When rhombohedral pyrochlore La₃Zn₂Sb₃O₁₄ is calculated with DFT-r2SCAN, the me* is 0.39 m_e. When MnSc₂S₄ (C2/m) is calculated with DFT-r2SCAN, the me* is 0.82 m_e. When RbVCl₆ (C2/m) is calculated with r2SCAN+rVV10, the me* is 2.90 m_e. When C₁₅H₂₀Cl₂NRh (P2₁/m) is calculated with r2SCAN+rVV10, the me* is 4.10 m_e. We ran DFT-r2SCAN on Ca₂Al₃Si₃O₁₃ (P2₁/m) and found that its me* is 2.70 m_e. When Li₇NpSe₆ (R3) is calculated with DFT-r2SCAN, the me* is 5.20 m_e. We ran DFT-r2SCAN on ZrCrRuAl (F4̄3m) and found that its me* is 0.40 m_e. When SrPH (P2₁/m) is calculated with DFT-r2SCAN, the me* is 0.43 m_e. We ran r2SCAN+rVV10 on Pb₂Br₃F (C2/m) and found that its me* is 0.68 m_e. We ran DFT-r2SCAN on Pd₂PoO₄ (I4₁/a) and found that its me* is 1.80 m_e. When Cs3Ag2Br2Cl3 (I4/mmm) is calculated with r2SCAN+rVV10, the me* is 0.36 m_e. We ran r2SCAN+rVV10 on Ba₆Te₃Se₂S (C2/m) and found that its me* is 0.41 m_e. When Ba₄Re₂O₉(BO₃) (Cm) is calculated with DFT-r2SCAN, the me* is 2.80 m_e. We ran r2SCAN+rVV10 on C₁₅H₁₀KNO₅ (P2₁) and found that its me* is 8.10 m_e. We ran DFT-r2SCAN on KAsF6 (R-3) and found that its me* is 0.93 m_e. We ran r2SCAN+rVV10 on ZnIn2SnAs4 (I-42m) and found that its me* is 0.03 m_e. When Sr₂FeNpO₆ (P2₁/c) is calculated with r2SCAN+U, the me* is 8.50 m_e. When RbKPbF₆ (P3̄1c) is calculated with DFT-r2SCAN, the me* is 1.30 m_e. We ran r2SCAN+rVV10 on In₂PoS₄ (I4/m) and found that its me* is 0.34 m_e. When ZnSi₂₃ (Pm3̄n) is calculated with DFT-r2SCAN, the me* is 0.84 m_e. We ran r2SCAN+U on CrNbO4 (I-4m2) and found that its me* is 0.57 m_e. When Ba2Ga6O11 (Pnnm) is calculated with DFT-r2SCAN, the me* is 0.35 m_e. We ran r2SCAN+rVV10 on Tl₄AlF₇ (C2/m) and found that its me* is 0.80 m_e. When BaBeO2 (P3121) is calculated with DFT-r2SCAN, the me* is 2.40 m_e.